Calculated properties

Y3LuB4 [Cm, monoclinic], under biaxial strain of +1.6% in the (001) plane
functional: HSE06
atomic volume: 18 Å³/atom